DFT results

Q: What does DFT (r2SCAN) give for CeB6 (No. 221)?
A: The mean Bader charge (Ce) is 1.74 e and the mean Bader charge (B) is -0.29 e.

Task: estimate the r2SCAN+rVV10 result for C10H14O4 (No. 5).
Answer: mean Bader charge (C) 0.39 e, mean Bader charge (H) 0.04 e and mean Bader charge (O) -1.12 e

Task: estimate the DFT (r2SCAN) result for AlCu2Pd6 (No. 69).
Answer: mean Bader charge (Pd) -0.41 e, mean Bader charge (Cu) 0.23 e and mean Bader charge (Al) 2.01 e

Task: estimate the r2SCAN+rVV10 result for ZrUAcS6 (No. 163).
Answer: mean Bader charge (Ac) 2.19 e, mean Bader charge (U) 2.20 e, mean Bader charge (Zr) 2.22 e and mean Bader charge (S) -1.10 e

Q: What does DFT (r2SCAN) give for NbTa4Ge3 (No. 140)?
A: The mean Bader charge (Ta) is 0.72 e, the mean Bader charge (Nb) is 0.68 e and the mean Bader charge (Ge) is -1.19 e.

Task: estimate the DFT (r2SCAN) result for ZnNi2Fe (No. 139).
Answer: mean Bader charge (Fe) 0.43 e, mean Bader charge (Ni) -0.30 e and mean Bader charge (Zn) 0.17 e

Q: What does r2SCAN+U give for VNbO4 (No. 88)?
A: The mean Bader charge (Nb) is 2.85 e, the mean Bader charge (V) is 2.00 e and the mean Bader charge (O) is -1.21 e.

Task: estimate the r2SCAN+rVV10 result for Ba12Sb5P2 (No. 12).
Answer: mean Bader charge (Ba) 1.19 e, mean Bader charge (Sb) -2.04 e and mean Bader charge (P) -1.92 e